formula & symmetry & functional & computed electronic band gap [eV] \\
\hline
RbMg4YSb4 & P2/m & DFT-PBEsol & 0.26 \\